Calculations on the (131) surface of B3 V2 (Cmcm) with DFT (r2SCAN) yield an electron work function of 4.68 eV.

Calculations on the (201) surface of Th2Rh2Cd (P4/mbm) with r²SCAN+rVV10 yield an electron work function of 3.31 eV.

With DFT (r2SCAN), we obtain for the (100) surface of Nb1 Si2 Zr2 (P4/mbm) an electron work function of 3.90 eV.

Calculations on the (10-12) surface of Bi1 Mn2 O6 (P-31m) with DFT (r2SCAN) yield an electron work function of 6.28 eV.

Calculations on the (111) surface of Co1 Ge3 Ho1 (Cmmm) (no spin) with DFT (r2SCAN) yield an electron work function of 4.04 eV.

With DFT (r2SCAN), we obtain for the (11-2) surface of C4 Nb5 Zr1 (C2/m) an electron work function of 3.80 eV.

Calculations on the (14-50) surface of Rh3 Ti4 (R-3) with DFT (r2SCAN) yield an electron work function of 4.27 eV.

Calculations on the (021) surface of Li1 Nb2 O5 (Cmcm) with DFT (r2SCAN) yield an electron work function of 2.25 eV.

Calculations on the (023) surface of Ce1 S4 Sc2 (Cmcm) with DFT (r2SCAN) yield an electron work function of 3.96 eV.

With r²SCAN+D4, we obtain for the (001) surface of Te2 Zr3 (I4/mmm) an electron work function of 4.17 eV.

Calculations on the (0001) surface of Hf3 Sc1 (P6_3/mmc) with DFT (r2SCAN) yield an electron work function of 4.30 eV.

With r²SCAN+rVV10, we obtain for the (111) surface of Te2 Y1 (P4/nmm) an electron work function of 4.55 eV.

With DFT (r2SCAN), we obtain for the (201) surface of B2 Ni3 Pt2 (C2/m) (no spin) an electron work function of 5.21 eV.

Calculations on the (10-11) surface of dhcp Pr (P63/mmc) with DFT (r2SCAN) yield an electron work function of 2.99 eV. In experiments on Pr (P63/mmc), the work function is 2.7 eV (mean of literature values).

Calculations on the (10-1) surface of As1 Ni1 Sc2 (P2_1/m) with r²SCAN+rVV10 yield an electron work function of 3.12 eV.

Calculations on the (110) surface of Mg6 Pd1 (Cmcm) with DFT (r2SCAN) yield an electron work function of 3.64 eV.

Calculations on the (301) surface of CoSn2 (I4/mcm) with DFT (r2SCAN) yield an electron work function of 4.31 eV.

Calculations on the (211) surface of Hg1 Ti1 (P4/mmm) with DFT (r2SCAN) yield an electron work function of 3.97 eV.

Calculations on the (421) surface of LiTi3O6 (C2/c) with DFT (r2SCAN) yield an electron work function of 3.11 eV.

Calculations on the (010) surface of Mo1 W1 (Cmmm) with DFT (r2SCAN) yield an electron work function of 4.70 eV.

Calculations on the (010) surface of TaW3 (Immm) with r²SCAN+rVV10 yield an electron work function of 4.89 eV.

With DFT (r2SCAN), we obtain for the (10-10) surface of V4AlC3 MAX phase (P63/mmc) an electron work function of 4.24 eV.

With DFT (r2SCAN), we obtain for the (112) surface of Ga2 Ir2 Y1 (P4/nmm) an electron work function of 4.36 eV.

Calculations on the (02-21) surface of VCo2Ni (R-3m) with DFT (r2SCAN) yield an electron work function of 4.67 eV.